Task: estimate the r²SCAN result for Hf3Zr3Si2O16 (F222, orthorhombic).
Answer: formation enthalpy -3.6 eV per atom

Q: What does LDA give for Pt2Se3Te (P3m1, trigonal)?
A: The electronic density of states near the Fermi level (within about 0.4 eV) is 0.334 states/eV per atom.